First-principles data

HfSe$_{2}$ (hafnium diselenide) [P-3m1]
functional: r²SCAN+rVV10
κ$_{ph}$,a (300 K, r2SCAN BTE): 11.35 W/(m·K)
r2SCAN lattice thermal conductivity κ$_{L}$ in the b direction at 300 K from the phonon Boltzmann equation: 11.35 W/(m·K)
c-axis lattice thermal conductivity at 300 K from the Boltzmann transport equation with r2SCAN: 2.16 W/(m·K)
phonon mean free path at 50% cumulative lattice thermal conductivity at 300 K (BTE, r2SCAN): 69.0 nm
Tr(κ$_{L}$)/3 of the isotopically pure material at 300 K (BTE, r2SCAN functional): 8.37 W/(m·K)
fractional four-phonon contribution to the inverse lifetime of heat-carrying phonons at 300 K from Boltzmann transport theory at the r2SCAN level: 6.6 %